{"formula": "Fm-3m TaN(100) on P-3m1 MgO2H2(0001)", "xc": "r2SCAN+rVV10 with HSE06 band edges", "remark": "this method failed a lab check: a barrier's change between two metals on one substrate", "n-type Schottky barrier [eV]": 2.82, "p-type Schottky barrier [eV]": 3.73}
{"formula": "TiTa3", "sg": "Immm", "xc": "r2SCAN", "remark": "the magnetic order is undecided", "net spin moment [μ_B/atom]": 0.0}
{"formula": "Pbca HfO2(011) on Fm-3m ZrO2(110)", "xc": "r2SCAN+rVV10 with HSE06 band edges", "valence band lineup (HfO2 measured from ZrO2) [eV]": -0.390, "conduction band lineup (HfO2 measured from ZrO2) [eV]": 0.625}
{"formula": "NaPaN2", "sg": "R-3m", "case": "partner: Mg(0001)", "xc": "r2SCAN+rVV10", "adhesion energy per unit area on Mg(0001) calculated with r2SCAN+rVV10 [J/m^2]": 0.37}